Calculated properties

Formula & Symmetry & Functional & Result \\
\hline
SnLiSbCl₆ & P312 & r²SCAN+rVV10 & number of electrons in occupied 5s states per Sn atom 1.9; occupied Sn 5s band center relative to the valence band maximum -5.00 eV; number of electrons in occupied 5p states per Sn atom 1.3; number of electrons in occupied 5s states per Sb atom 2.0; occupied Sb 5s band center relative to the valence band maximum -7.73 eV; number of electrons in occupied 5p states per Sb atom 1.9 \\
Al₃CuRh₂ & P4/mmm & r2SCAN meta-GGA & number of electrons in occupied 4d states per Rh atom 8.5; band center ε_4d − E_F of occupied Rh states -3.44 eV; number of electrons in occupied 3d states per Cu atom 9.7; band center ε_3d − E_F of occupied Cu states -4.12 eV; number of electrons in occupied 3p states per Al atom 2.2; band center ε_3p − E_F of occupied Al states -4.64 eV \\
Fe₄AgLa₃O₁₂ & Pm & r²SCAN+U & number of electrons in occupied 4d states per Ag atom 9.9; band center ε_4d − E_F of occupied Ag states -1.74 eV; number of electrons in occupied 5d states per La atom 1.1; band center ε_5d − E_F of occupied La states -3.53 eV; number of electrons in occupied 4f states per La atom 0.2; band center ε_4f − E_F of occupied La states -2.60 eV \\
InHf₂B & R-3m & r2SCAN meta-GGA & number of electrons in occupied 2p states per B atom 2.6; band center ε_2p − E_F of occupied B states -1.90 eV \\